crystal, case, theory, remark, "distance from the Ar atom to its nearest neighbour, O (charge +2) [Å]"
monoclinic gallia, argon in an interstitial position, DD-RSH-CAM, the guest may have taken a host atom's site, 2.59